Au on K's site in K2Au2SnS4 (space group P-1) (site 2i at 0.21 0.19 0.58, in the growth that favours it most) was studied in r2SCAN+rVV10 with HSE06 band edges, where its midgap formation energy equals 1.04 eV.
Within r2SCAN with HSE06 band edges, Cl on O's site in SrCa5O6 (space group C2/m) (site 8j at 0.24 0.33 0.75) is found to have a donor level (0/+) above Ev of 5.16 eV and a donor level (0/+) below Ec of 0.03 eV.